Computed values

Q: What does r2SCAN+rVV10 give for TlCl in Pm-3m?
A: The mean net atomic charge of Tl from Bader analysis is 0.73 e and the mean net atomic charge of Cl from Bader analysis is -0.73 e.

Task: estimate the r2SCAN+U result for CuHgPuO5 in C2/c.
Answer: mean net atomic charge of Cu from Bader analysis 1.25 e, mean net atomic charge of Hg from Bader analysis 1.05 e, mean net atomic charge of Pu from Bader analysis 2.71 e and mean net atomic charge of O from Bader analysis -1.00 e